DFT results

At the DFT-PBEsol level, the point defect V_W[0] in Pd2W in Immm (27-atom cell, Pd-rich) shows an energy of formation of 1.78 eV.
At the hybrid DFT (HSE06) level, the point defect V_Cd[0] (site 4 of 5) in HgCd5SeTe5 in P3m1 (36-atom cell, from the pure elements) (remark: doubtful: it includes the strain energy of another functional's geometry) shows an energy of formation of 3.27 eV.
According to DFT-PBEsol, an Al6Ni2Co3Rh(001) slab in C2/m (6.1 Å film) has a work function φ of 4.92 eV.
According to DFT-PBEsol, Ir2Fe2O7 in Fd-3m (remark: not the ground state) has an enthalpy of formation of -0.85 eV atom⁻¹.
According to r2SCAN+SOC, the (100) surface of PtSnTe in Pca21 (6.5 Å film) has a calculated energy gap of 0.00 eV.
At the PBEsol+DMFT level, the point defect V_Mg[0] (site 3 of 4) in CuMg7O8 in P4/mmm (32-atom cell) (remark: doubtful: the result may owe much to the strain of another method's geometry) shows a largest local d moment surviving at long times in the paramagnet of 0.037 μB and a maximum equal-time d-shell moment of 0.856 μB.
At the PET-OMat-S (machine-learned potential) level, Cu4AlMo in C2 shows a volume per atom of 13.2 Å^3/atom.
At the hybrid DFT (HSE06) level, the point defect Li_Cu in CuAu-ordered copper indium disulfide in P-4m2 (1 in 8) shows a calculated max. energy gap near E_F of 1.259 eV and a calculated HOMO-LUMO gap of 1.259 eV. As measured, undoped CuInS2 (chalcopyrite) has a band gap of 1.5 eV (direct, rounded value).
According to r2SCAN+D3(BJ)+SOC, an Ag4La5(010) slab in C2/m (8.0 Å film) has a work function φ of 2.88 eV.
According to DFT-PBEsol, the point defect Al_Cu[0] in Al2CuLiSe4 in I-4 (64-atom cell, from the pure elements) has an energy of formation of 2.25 eV.
At the DFT-PBEsol level, the point defect Rh_Nb[0] in ZnRh2Nb in I4/mmm (32-atom cell, from the pure elements) shows an energy of formation of 1.40 eV.
According to hybrid DFT (HSE06), the (10-10) surface of CoNi2Zn in R-3m (5.1 Å film) has a magnetization M of 0.89 μB/atom.